Calculated properties

phoenicochroite (Pb2CrO5) by DFT-r2SCAN -> mean Bader charge on lead atoms 1.46 e, mean Bader charge on chromium atoms 2.17 e, mean Bader charge on oxygen atoms -1.02 e
Ba2ScSbO6 (Fm-3m) by DFT-r2SCAN -> mean Bader charge on barium atoms 1.58 e, mean Bader charge on scandium atoms 2.11 e, mean Bader charge on antimony atoms 3.04 e, mean Bader charge on oxygen atoms -1.38 e
Ni2F5 (C2/m) by r²SCAN+U -> mean Bader charge on nickel atoms 1.67 e, mean Bader charge on fluorine atoms -0.67 e
Na6HfF12 (P-1) by DFT-r2SCAN -> mean Bader charge on sodium atoms 0.91 e, mean Bader charge on hafnium atoms 2.90 e, mean Bader charge on fluorine atoms -0.70 e
YPt3P (I4mm) by DFT-r2SCAN -> mean Bader charge on yttrium atoms 1.89 e, mean Bader charge on platinum atoms -0.66 e, mean Bader charge on phosphorus atoms 0.10 e
Ti3Ta (Imm2) by DFT-r2SCAN -> mean Bader charge on titanium atoms 0.53 e, mean Bader charge on tantalum atoms -1.59 e
BiMn2GaS6 (P2_1/m) by DFT-r2SCAN -> mean Bader charge on bismuth atoms 1.32 e, mean Bader charge on manganese atoms 1.34 e, mean Bader charge on gallium atoms 1.32 e, mean Bader charge on sulfur atoms -0.89 e
Pt9In2Sb (P4/mmm) by DFT-r2SCAN -> mean Bader charge on platinum atoms -0.37 e, mean Bader charge on indium atoms 1.14 e, mean Bader charge on antimony atoms 1.10 e
Sr3Pt7Ag2 (R-3m) by DFT-r2SCAN -> mean Bader charge on strontium atoms 1.42 e, mean Bader charge on platinum atoms -0.61 e, mean Bader charge on silver atoms 0.00 e
BaMn2C2 (I4/mmm) by DFT-r2SCAN -> mean Bader charge on barium atoms 1.26 e, mean Bader charge on manganese atoms 0.94 e, mean Bader charge on carbon atoms -1.58 e
Y3In2Ga2 (C2/m) by DFT-r2SCAN -> mean Bader charge on yttrium atoms 1.56 e, mean Bader charge on indium atoms -1.28 e, mean Bader charge on gallium atoms -1.06 e
Ag2BiSbS4 (Imma) by DFT-r2SCAN -> mean Bader charge on silver atoms 0.50 e, mean Bader charge on bismuth atoms 1.33 e, mean Bader charge on antimony atoms 1.23 e, mean Bader charge on sulfur atoms -0.89 e
AcIBrF (R3m) by r²SCAN+rVV10 -> mean Bader charge on actinium atoms 2.25 e, mean Bader charge on iodine atoms -0.67 e, mean Bader charge on bromine atoms -0.72 e, mean Bader charge on fluorine atoms -0.86 e
Sr3Co4Sn4 (I-43m) by DFT-r2SCAN -> mean Bader charge on strontium atoms 1.32 e, mean Bader charge on cobalt atoms -0.26 e, mean Bader charge on tin atoms -0.73 e
Bi4SnS7 (Cm) by r²SCAN+rVV10 -> mean Bader charge on bismuth atoms 1.36 e, mean Bader charge on tin atoms 1.15 e, mean Bader charge on sulfur atoms -0.94 e
TmCuSn (P6_3/mmc) by DFT-r2SCAN -> mean Bader charge on thulium atoms 1.58 e, mean Bader charge on copper atoms -0.55 e, mean Bader charge on tin atoms -1.03 e
CsRb3Mg2Sn2 (Pm) by DFT-r2SCAN -> mean Bader charge on cesium atoms 0.64 e, mean Bader charge on rubidium atoms 0.70 e, mean Bader charge on magnesium atoms 1.05 e, mean Bader charge on tin atoms -2.43 e
K3NaCd2F9 (P-3m1) by DFT-r2SCAN -> mean Bader charge on potassium atoms 0.91 e, mean Bader charge on sodium atoms 0.90 e, mean Bader charge on cadmium atoms 1.57 e, mean Bader charge on fluorine atoms -0.75 e
Y2ScRhGa3Sn2 (Amm2) by DFT-r2SCAN -> mean Bader charge on yttrium atoms 1.60 e, mean Bader charge on scandium atoms 1.49 e, mean Bader charge on rhodium atoms -1.35 e, mean Bader charge on gallium atoms -0.18 e, mean Bader charge on tin atoms -1.41 e
UPuNiPt (F-43m) by DFT-r2SCAN -> mean Bader charge on uranium atoms 1.06 e, mean Bader charge on plutonium atoms 0.68 e, mean Bader charge on nickel atoms -0.38 e, mean Bader charge on platinum atoms -1.35 e
ordered Hf0.5Ti0.5GeO4 (I-4m2) by DFT-r2SCAN -> mean Bader charge on hafnium atoms 2.79 e, mean Bader charge on titanium atoms 2.42 e, mean Bader charge on germanium atoms 2.47 e, mean Bader charge on oxygen atoms -1.27 e
Ba2PbO3 (P-1) by DFT-r2SCAN -> mean Bader charge on barium atoms 1.52 e, mean Bader charge on lead atoms 1.02 e, mean Bader charge on oxygen atoms -1.35 e
La2Pt4ZnGa3 (P-4m2) by DFT-r2SCAN -> mean Bader charge on lanthanum atoms 1.67 e, mean Bader charge on platinum atoms -1.23 e, mean Bader charge on zinc atoms 0.32 e, mean Bader charge on gallium atoms 0.42 e
GdCo3B2 (P6/mmm) by DFT-r2SCAN -> mean Bader charge on gadolinium atoms 1.44 e, mean Bader charge on cobalt atoms -0.15 e, mean Bader charge on boron atoms -0.49 e